Within r²SCAN ΔSCF on r²SCAN+rVV10 geometries, a surface Hf atom (bonded to 7 O and H; 2.0 Å below the adsorbate-free surface's top heavy atom) beside intact adsorbed SiH3(NMe2) on monoclinic HfO<sub>2</sub>(-111) hydroxylated to 2.3 bridged and 2.3 terminal OH groups/nm² (coverage 0.76 per nm²) (remark: its lab check passed, but had no case like this; its calibration, in a metal, may not carry over; less sure for a transition metal in a compound) is found to have a Hf 4f7/2 binding energy (referenced to the vacuum level of the adsorbate-free surface, calibrated to one measured line) of 21.44 eV.